Calculated properties

Q: What does r2SCAN molecular dynamics give for a recoiling O atom in Mg1 O1 (No. 225) (struck atom bonded to 6 Mg, 42.8 eV transferred, single event, 184 atoms per cell, 0 K, initial momentum along [0.2 -0.44 1], 26° off the direction to a bonded atom, Mg lying 4.6 Å downrange at a lateral offset of 0.8 Å)?
A: The potential energy relative to the perfect crystal at 27.8 fs is 25.66 eV, the potential energy relative to the perfect crystal at 41.82 fs is 30.06 eV, the potential energy relative to the perfect crystal at 63.94 fs is 29.29 eV, the potential energy relative to the perfect crystal at 92.26 fs is 22.71 eV, the potential energy relative to the perfect crystal at 139.24 fs is 22.52 eV and the potential energy relative to the perfect crystal at 210.95 fs is 20.76 eV.

Task: estimate the PBEsol on r2SCAN geometries result for a recoiling N atom in N4 Si3 (β-Si3N4 structure, on a threefold axis, bonded to 3 Si, 182-atom cell at 0 K, kicked along [-0.81 1 -0.19 -0.42], 18° from pointing at a bonded neighbour, on a line that passes 0.6 Å from the Si atom 1.6 Å ahead, one trajectory after a recoil of 32.6 eV) (remark: not checked against measurements).
Answer: trajectory's peak potential energy above that of the defect-free crystal 23.96 eV

Q: What does HSE06 on r2SCAN geometries give for a recoiling Si atom in Si (No. 227) (struck atom bonded to 4 Si, 11.9 eV transferred, single event, 144 atoms per cell, 0 K, initial momentum along [0.69 1 -0.38], 54° off the direction to a bonded atom, Si lying 4.3 Å downrange at a lateral offset of 1.2 Å) (remark: not checked against measurements)?
A: The trajectory's peak potential energy above that of the defect-free crystal is 11.22 eV.

Task: estimate the r2SCAN molecular dynamics result for a recoiling O atom in Hf1 O2 (monoclinic baddeleyite structure, axes a < b < c, β = 99°, bonded to 4 Hf, 192-atom cell at 0 K, kicked along [-1 0.34 0.28], 20° from pointing at a bonded neighbour, on a line that passes 0.7 Å from the Hf atom 2.0 Å ahead, one trajectory after a recoil of 29.7 eV) (remark: the pseudopotentials are a few % off in the closest collision).
Answer: potential energy relative to the perfect crystal at 3.01 fs 3.83 eV, potential energy relative to the perfect crystal at 3.65 fs 6.35 eV, potential energy relative to the perfect crystal at 5.89 fs 19.45 eV, potential energy relative to the perfect crystal at 8.82 fs 13.87 eV, potential energy relative to the perfect crystal at 12.27 fs 7.77 eV and potential energy relative to the perfect crystal at 18.48 fs 14.29 eV

Q: What does r2SCAN molecular dynamics give for a recoiling O atom in Al2 O3 (corundum lattice, 190-atom box at 0 K, 56.3 eV transferred to an atom with 4 bonds to Al, knock-on direction roughly 3° from [10-10], 39° from heading straight at a bonded atom, O atom 2.9 Å ahead lying 0.2 Å off the initial line of flight, single simulation)?
A: The potential energy relative to the perfect crystal at 28.26 fs is 35.06 eV, the potential energy relative to the perfect crystal at 42.84 fs is 38.83 eV, the potential energy relative to the perfect crystal at 61.87 fs is 38.95 eV, the potential energy relative to the perfect crystal at 93.29 fs is 34.52 eV, the potential energy relative to the perfect crystal at 139.65 fs is 27.36 eV and the potential energy relative to the perfect crystal at 209.91 fs is 25.88 eV.

Q: What does r2SCAN molecular dynamics give for a recoiling C atom in SiC (F-43m) (bonded to 4 Si, 184-atom cell at 0 K, kicked about 3° off [-1-1-1], 3° from pointing at a bonded neighbour, on a line that passes 0.1 Å from the Si atom 1.9 Å ahead, one trajectory after a recoil of 46.9 eV)?
A: The potential energy relative to the perfect crystal at 269.8 fs is 23.89 eV.

Task: estimate the r2SCAN molecular dynamics result for a recoiling N atom in Al1 N1 (No. 186) (wurtzite phase, primary knock-on atom with 4 Al nearest neighbors, 192-atom simulation cell, T = 0 K, initial velocity ~3° from antiparallel to the vector to one of them, 68° from the vector to a nearest neighbor and 106° from the c-axis, aimed 1.4 Å wide of the N atom 4.1 Å ahead, one 22.6 eV recoil event).
Answer: potential energy relative to the perfect crystal at 26.63 fs 14.78 eV, potential energy relative to the perfect crystal at 38.9 fs 15.82 eV, potential energy relative to the perfect crystal at 58.54 fs 17.41 eV, potential energy relative to the perfect crystal at 89.65 fs 17.53 eV, potential energy relative to the perfect crystal at 129.98 fs 15.63 eV and potential energy relative to the perfect crystal at 195.15 fs 15.08 eV